DFT results

With DD-PBE0 on HSE06 geometries, we obtain for the N_{O}–N_{O} pair in MgO (charge +3, spin 1/2, about C2v symmetry, nucleus: Mg with 4 O at 1.89 to 2.11 Å and 2 N at 1.98 to 2.54 Å, 2.54 Å from the atom with the most spin, mean of 2 alike) (remark: the isotropic part lacks core polarization) an isotropic HFCC of magnesium-25 of -12.3 MHz and an anisotropic ²⁵Mg hyperfine coupling constant b (A∥ = a + 2b) of -1.60 MHz.
Calculations on polar orthorhombic (Pca21) HfO2 with Sn on 6.25% of the cation sites ((001) film at -2% biaxial strain, one quasi-random Hf30Sn2O64 cell, lowest unconstrained path found for polarization reversal in 32 formula units) with r2SCAN+rVV10 yield a V‡ per cation site of 32.34 Å³ and a calculated Eg (at the transition state) of 4.65 eV.
With HSE06 on r2SCAN geometries, we obtain for an excess Co atom in non-crystalline La₂Hf₂O₇ (+1 charge state, Fermi level at the middle of the gap, averaged over supercells using the most stable site in each) (remark: not checked against measurements; a learned potential made the glass; the glass settled further in some cells) a solution energy relative to an isolated Co atom of -2.80 eV.
With r2SCAN+rVV10, we obtain for the reaction H2O(g) → O(surface) + H2(g) on O-covered Ir(100) at a coverage of 3.4 O atoms/nm², starting from the clean surface (1.18 nm² slab cell) (remark: this method missed its lab check) an integral reaction energy at this coverage, averaged from zero coverage of 0.29 eV.
With HISS, we obtain for a regular O atom (as a self-trapping site) near the interface of amorphous Al2O3 on amorphous InGaZn4O7 (site in the amorphous Al₂O₃ film, 1.8 Å off interface 1, CN = 2 (Al)) (remark: one site in one model; shallow levels aren't counted) an only stable charge state within the gap of amorphous InGaZn₄O₇ of 0.00 e.
Calculations on Ga on Si's site next to Mg on Si's site in 4H-SiC in P63mc (4H polytype, charge 0, spin 3/2, on the hexagonal site of Si and the quasi-cubic site of Si, about Cs symmetry) with r2SCAN on HSE06 geometries (remark: such values missed their lab check; not corrected for spin contamination; values under 150 MHz may be the supercell's) yield a spin-spin contribution to the zero-field splitting D of -321 MHz and a magnitude of the zero-field splitting parameter E (spin-spin contribution only) of 13 MHz.
Calculations on an O atom (neighbours Zn at 1.92 Å (which has 4 O), In at 2.03 Å (5 O), In at 2.11 Å (6 O)) in a-In–Ga–Zn–O with cation ratio In:Ga:Zn = 3:1:2 (quenched, defect-free, sample ID 6, 1 eV broadening applied, energy calibrant: measured ZnO peak) with LAK with a full core hole on r2SCAN geometries (remark: such values missed their lab check; a learned potential made the glass) yield an O K-edge XANES onset energy at σ = 0.25 Mb of 531.43 eV, a spectral centroid Ec of the oxygen K-edge absorption in the range 528 to 548 eV of 538.12 eV, an O K-edge NEXAFS peak position (1st of 3) of 533.7 eV, an O K-edge absorption peak energy (2nd of 3 peaks) of 536.2 eV and an energy of the 3rd of 3 absorption maxima at the oxygen K edge of 546.5 eV.
Calculations on a free-standing (101) slab of polar orthorhombic (Pca21) HfO₂ with 8 cation layers (c-axis polarization, 3 HCl added to each side of the slab, in-plane cell area 36 Å²) with r2SCAN+rVV10 (remark: not checked against measurements; includes the effect of the field from its faces' net charge; the bare film is only metastable; it may have no barrier to the lower form; only metastable) yield a total-energy change on adsorption per HCl added to the pristine slab (negative if stabilizing) of -1.647 eV.